Computed values

orthorhombic Ga7P3As3Sb (Imm2)
functional: DFT-PBEsol
electron band mass: 0.05 m_e

rhombohedral Sn3In2S3Te3 (R3m), on the lattice of In2Ge3S3Te3
functional: MS1
computed band gap: 0.00 eV

tetragonal Rh2YP2 (P4/nmm), +1% uniaxial strain along [001]
functional: DFT (LDA)
near-Fermi-level density of states (DOS, window half-width ≈ 0.2 eV): 0.488 states/eV per atom

hexagonal Ni5Co (P-62m)
functional: SevenNet-0 (machine-learned potential)
remark: without LO-TO splitting
maximum zone-center phonon frequency (no LO-TO splitting): 315 cm⁻¹